- AlWMo2 (Imm2, #44): DFT (r2SCAN) mean nearest-neighbour (NN) distance of tungsten for a coordination number of 8 2.723 Å
- Ni2W7Fe (Amm2, #38): DFT (PBEsol) mean nearest-neighbour (NN) distance of tungsten for a coordination number of 8 2.662 Å